First-principles data

r2SCAN predicts that Ni8Sn2Sb in Immm has a unit-cell edge length a of 3.681 Å, a lattice constant b of 7.289 Å, a unit-cell edge length c of 10.97 Å, a density of 9.347 g/cm^3, an average nearest-neighbor distance ⟨d_NN⟩ of 2.523 Å and a shortest interatomic distance d_min of 2.520 Å.
HSE06 gives the (100) surface of HfPd2Cu in I4/mmm (5.9 Å film) a density of electronic states g(E) within roughly 0.2 eV on either side of the Fermi level of 0.732 states/eV per atom.
PET-OMAD-S (machine-learned potential) predicts that HfScZr6Sb4P4 in Cm has a bulk modulus K of 113 GPa.
HSEsol predicts that In2Sn5(100) surface in Immm (5.0 Å film) (remark: doubtful) has a density of electronic states g(E) within roughly 0.2 eV on either side of the Fermi level of 0.511 states/eV per atom.